First-principles data

1. Al4MgGeN6 [Pmn2_1], missing nitrogen atom (v_N): the study of a defect in HSE06 (with r2SCAN's lattice and size correction) defect acceptor ionization energy EA − EV calculated with HSE06 3.99 eV, depth of the deepest anion vacancy level from the nearest band edge (HSE06) 1.52 eV, donor ionisation energy EC − ED calculated with HSE06 1.52 eV
2. V7TaAl6Ga3Zn14CuN32 [P1], substitutional lithium on the zinc site (Li_Zn): the study of a defect in HSE06 (in r2SCAN's lattice) defect acceptor ionization energy EA − EV calculated with HSE06 0.40 eV, deepest defect level from the nearest band edge (HSE06) 0.40 eV